{"compound": "Nb2S3Se", "system": "nanosheet", "method": "PBEsol", "formation energy [eV per atom]": -1.06}
{"compound": "alpha-MnTe", "method": "MACE-MPA-0 (machine-learned potential)", "formation energy [eV per atom]": -0.14, "experiment": "formation enthalpy -26.6 kcal/mol (298 K, calorimetry)"}